Simulation summary

Calculations on a w-Al₀.₆₇Sc₀.₃₃N(0001) capacitor (Pt(111) electrodes, shorted, V = 0) (8 cation planes thick, ordered alloy with zigzag chains of the rarer cation, fcc Pt strained to fit the film, abrupt single-domain model, with W in place of the metal of the electrode's first plane at its top interface, polarized toward the top interface, at the interface that the polarization points away from) with r2SCAN+rVV10 (remark: not checked against measurements; an electrode reconstructed) yield a 2D density of Al(film)···Pt(electrode) close contacts of 21.7 per nm², a min. contact length (film Al to electrode Pt) of 3.01 angstrom and an average Al(film)–Pt(electrode) bond length of 3.04 angstrom.